First-principles data

N1 O1 Zr3 (#161) was studied in BLYP (remark: doubtful: it includes the strain energy of another functional's geometry), where its energy of mixing from Zr3O2 and Zr3N2 in the R-3c structure equals -9.084 meV/atom.